First-principles data

| Formula | Space group | Case | Theory | Remark | Result |
|---|---|---|---|---|---|
| trigonal NbWSSe3 | P3m1 | Ta at the W position (Ta_W), 1 in 4 | LDA | doubtful: it includes the strain energy of another functional's geometry | substitution energy E_sub -0.58 eV |
| trigonal CaMgTe2 | P3m1 | - | AM05 | doubtful | m_h* (harmonic average over directions) 1.179 m_e |
| Sn2GeSiO8 | Cmm2 | neutral O interstitial, 24-atom cell | PBEsol | - | maximum displacement of a host atom from its unrelaxed position 0.527 Å |
| monoclinic Pt4Se7Te | Cm | - | PBE+D3(BJ) | - | volume 20.3 Å³ per atom |
| trigonal Al5GaN4AsP | P3 | - | PBEsol | - | average electron effective mass 0.19 m_e |
| Ge2Sb2Te5 | Cm | - | PBEsol | - | volume 29.9 Å³ per atom |
| cubic KNaGeF6 | F-43m | - | PET-MAD-S 1.6 (machine-learned potential) | - | volume 14.7 Å³ per atom |
| HfGeSi4N8 | I-4 | - | r2SCAN | doubtful: it includes the strain energy of another functional's geometry | mixing enthalpy with respect to I-42d GeSi2N4 and I-42d HfSi2N4 67.66 meV per atom |
| tetragonal K2TaNbO6 | P4mm | Mo at the Ta position (Mo_Ta), 1 in 4 | PBE | doubtful: the moment doesn't fit the electron count, so bands are partly filled on this k-mesh | cell spin magnetic moment 0.556 μ_B; maximum local spin moment 0.333 μ_B |
| lonsdaleite (C) | P63/mmc | (0001) surface, 10.4 Å film, hydrogen-capped | PBE | - | conduction band minimum below the vacuum level 0.83 eV |
| trigonal BaMg2Bi2 | P-3m1 | As at the Bi position (As_Bi), 1 in 12 | HSE06@PBE | - | calculated largest spacing between adjacent energy levels near the Fermi level 1.108 eV; calculated energy of the lowest unoccupied state relative to the highest occupied state 1.108 eV |
| monoclinic TiNbMoSi6 | P2 | - | PBE | - | D(E) averaged from about 0.4 eV below to about 0.4 eV above E_F 0.329 states/eV per atom |
| tetragonal CoFe3(110) | P4/mmm | 5.9 Å film | PW91 | - | D(E) averaged from about 0.2 eV below to about 0.2 eV above E_F 0.855 states/eV per atom; spin polarization around the Fermi energy -44.93 %; maximum local spin moment 2.781 μ_B |
| monoclinic HfZrAu4 | C2/m | - | PET-OMAD-S (machine-learned potential) | - | bulk elastic modulus 158 GPa |
| monoclinic HfZr2TiN4 | P2/m | C at the N position (C_N) (next to 2 Hf, 1 Ti and 3 Zr), 1 in 16 | TPSS | - | D(E) averaged from about 0.4 eV below to about 0.4 eV above E_F 0.341 states/eV per atom |
| tetragonal HfZrCN | P4/mmm | - | RPBE | - | calculated VBM–CBM gap 0.00 eV |